DFT results

Task: estimate the GGA-PBE result for perite (BiPbO₂Cl).
Answer: formation energy -1.27 eV/atom

Q: What does r²SCAN+rVV10 give for RuMgH₈ in No. 82?
A: The density is 2.79 g/cm³, the energy above competing phases is 125 meV/atom and the cohesive energy is 2.78 eV/atom.

Q: What does r²SCAN give for La2ScAlO6 in C2/m?
A: The calculated least direct gap is 4.56 eV.

Q: What does GGA-PBE give for KPt2Te3 in R-3m?
A: The net magnetic moment is 0.00 μB/atom.

Q: What does GGA-PBE give for GaCoNbLi in No. 216?
A: The net magnetic moment is 0.00 μB/atom.

Task: estimate the r²SCAN+U result for VRbF₃ in No. 194.
Answer: calculated band gap 2.89 eV

Q: What does r²SCAN give for Na4MnPtS4 in Ibam?
A: The volume is 22.2 Å³/atom.

Q: What does r²SCAN give for CaRhIn2 in Cmcm?
A: The net magnetic moment is 0.00 μB/atom.

Q: What does r²SCAN give for Ni2MnSi in Fm-3m?
A: The density is 7.33 g/cm³, the cohesive energy is 4.74 eV/atom and the states at Fermi level is 0.50 per eV per atom.

Q: What does GGA-PBE give for Al₇Cu₃Ni₁₀ in No. 166?
A: The formation energy is -0.49 eV/atom.

Task: estimate the r²SCAN result for Re4B3 in Pnma.
Answer: volume 10.9 Å³/atom

Q: What does GGA-PBEsol give for MnB₂O₄ in No. 122?
A: The width W of the frontier d bands is 1.63 eV, the strongest hopping in the frontier d bands is 0.121 eV and the spread of the frontier d orbitals' levels is 0.72 eV.

Task: estimate the GGA-PBEsol result for Ni₂ZrLiH₆ in No. 123.
Answer: density 5.11 g/cm³ and states at Fermi level 0.21 per eV per atom

Q: What does r²SCAN+rVV10 give for Ag2HgO2 in C2/m?
A: The formation energy is -0.20 eV/atom.

Task: estimate the r²SCAN+rVV10 result for Ag₂SiP₂ in No. 122.
Answer: net magnetic moment 0.00 μB/atom

Q: What does r²SCAN+rVV10 give for diamminenickel(II) iodide (Ni(NH₃)₂I₂) in No. 44?
A: The volume is 15.4 Å³/atom.

Q: What does r²SCAN+rVV10 give for CsGaSnTe4 in C2?
A: The density is 4.85 g/cm³, the energy above competing phases is 22 meV/atom and the cohesive energy is 3.04 eV/atom.

Q: What does r²SCAN give for ScZrTaB6 in R3m?
A: The formation energy is -0.99 eV/atom.

Q: What does r²SCAN+U give for V₂KSiO₆ in No. 9?
A: The net magnetic moment is 0.30 μB/atom.

Q: What does GGA-PBE give for Cu2Mn5O12 in P-1?
A: The volume is 10.7 Å³/atom.

Q: What does an optimally tuned hybrid (PBE-based) give for BaRaBr₄ in No. 123?
A: The tuned share of exact exchange at short range is 48.7 % and the spread of the Wannier function that it's tuned on is 2.14 Å².

Q: What does HSE give for BePb₂F₆ in No. 164?
A: The net magnetic moment is 0.00 μB/atom.

Task: estimate the r²SCAN+U+rVV10 result for CrCs₂Cl₄F₂ in No. 12.
Answer: formation energy -2.11 eV/atom

Q: What does GGA-PBE give for Be4BO4N in R3m?
A: The formation energy is -2.37 eV/atom.

Task: estimate the r²SCAN result for FeCuSr₂N₂ in No. 136.
Answer: spin polarisation of a current along its best direction 0.0 %, largest altermagnetic splitting 0.00 eV, mean altermagnetic splitting 0.000 eV and lead of the best altermagnetic order over the best other -23.4 meV per magnetic atom

Task: estimate the r²SCAN+U result for Ni2(PO4)F in I41/amd.
Answer: largest atomic moment 1.73 μB, magnetisation 0.00 T and lead of parallel spins over the best other order -10 meV per magnetic atom

Task: estimate the HSE result for CuK₂P in No. 63.
Answer: formation energy -0.40 eV/atom

Q: What does r²SCAN give for Ti₂Lu₂O₅Se₂ in No. 156?
A: The density is 6.47 g/cm³, the energy above competing phases is 226 meV/atom, the cohesive energy is 6.20 eV/atom and the states at Fermi level is 0.08 per eV per atom.

Task: estimate the r²SCAN result for PdNaCsH₂ in No. 63.
Answer: net magnetic moment 0.00 μB/atom

Q: What does r²SCAN+U give for CoPd2O4 in Imma?
A: The net magnetic moment is 0.00 μB/atom.

Task: estimate the r²SCAN+U result for Ni₉O₁₀ in No. 2.
Answer: formation energy -1.14 eV/atom

Task: estimate the r²SCAN result for CrBeHgF₄ in No. 85.
Answer: net magnetic moment 0.00 μB/atom